crystal & space group & case & functional & remark & result \\
\hline
unmodified HfO2(001) in the monoclinic phase & - & ordered monolayer of the alcohol C12H26O (R-OH → RO* + H*, R = dodecyl, H* on a surface anion) & rev-vdW-DF2 & not checked against measurements; a small difference, which magnifies errors; at one density or more, includes a rearrangement of the surface & reaction energy per additional molecule as coverage goes from 2.53 to 3.79 nm⁻² (negative if favourable) -2.9 eV \\
half-monolayer (2×1) phase of O in triply coordinated sites on Mo(110) & - & C atom (in C5HF6O2; bonded to H and 2 C) of reacted hexafluoroacetylacetone (enol) (split into C5HF6O2 (on Mo) and H (on O)), coverage 0.89 per nm² & r²SCAN ΔSCF on r²SCAN+rVV10 geometries & not checked against measurements; other products may be lower & core-level C 1s binding-energy shift (relative to C bonded to H and 2 C in gaseous Hhfac, after adding the adsorbate-free surface's work function) -2.52 eV; initial-state part of the C 1s shift (relative to C bonded to H and 2 C in gaseous Hhfac, after adding the adsorbate-free surface's work function) 0.23 eV; final-state (screening) part of the C 1s shift (relative to C bonded to H and 2 C in gaseous Hhfac, after adding the adsorbate-free surface's work function) -2.75 eV \\
orthorhombic rhodium monosilicide & Pnma & random vacancies on the Si sublattice, 3.0 per 100 lattice sites, or 6% of the Si sites & PBEsol & - & density ρ 8.09 g/cm^3; volumetric strain with respect to the ideal crystal with an equal number of sites (error bar of at least 0.5 percentage points) -1.8 % \\
orthorhombic silicon carbodiimide nitride & Aea2 & germanium atom occupying a carbon lattice site (Ge_C) & DD-RSH-CAM & - & double acceptor level (-/2-) above E_v 5.29 eV; double acceptor level (-/2-) below E_c 2.18 eV \\